Calculated properties

- clean (10-10) face of AlN, neutral Y atom on Al's site, A = 1.23 nm² per surface cell: ωB97M-V//r²SCAN+rVV10 (remark: r2SCAN+rVV10 missed its lab check; includes a rearrangement of the surface) segregation energy, 6th atomic layer → 3rd atomic layer (negative = favourable) -0.46 eV